First-principles data

Calculations on TaHf2N3 [I4/mmm, tetragonal] with r²SCAN yield a formation energy from the elements of -1.6 eV atom⁻¹.